First-principles data

compound; symmetry; theory; remark; ΔH_mix relative to W₂V₂S₅Te₃ (Cm) and W₂Ti₂S₅Te₃ (Cm) [meV atom⁻¹]
W2TiVS5Te3; Cm; PET-OMat-S (machine-learned potential); doubtful: it includes the strain energy of another functional's geometry; 7.080